Simulation summary

## Nb6Si5 in C2/c, no. 15, neutral silicon vacancy (next to 8 Nb and 2 Si), 44-atom supercell, Si-rich conditions
r²SCAN+rVV10 results
E_form: 2.9 eV

## Al8Hf3Sc in P3m1, no. 156, neutral interstitial nitrogen atom, 36 atoms per supercell, pure elements as reference
r²SCAN results
remark: doubtful
E_form: -0.9 eV